First-principles data

We ran HISS on a Ga vacancy with 3 added H near the amorphous Al2O3/amorphous InGaZnO4 interface (at a depth of 0.4 Å in amorphous InGaZnO4 from interface 1) (remark: one site in one model; a metastable level in HSE06; includes a wider rearrangement of the stack; the same calculation in HSE06 missed its lab check) and found that its (+4/+3) charge transition level above the a-InGaZnO4 VBM is 2.61 eV and its (+3/+2) charge transition level above the a-InGaZnO4 VBM is 1.77 eV.
We ran TASK on an O vacancy near the interface of amorphous SiO2 on amorphous InGaZnO4 (2.2 Å into the amorphous InGaZnO4 from interface 1, at a site bonded to 1 Ga + 1 In + 1 Zn) (remark: one site in one model; the glass itself may hold the carrier; a lower structure may be missing; the same calculation in HSE06 missed its lab check) and found that its (+2/0) charge transition level above the a-InGaZnO4 VBM is 1.69 eV.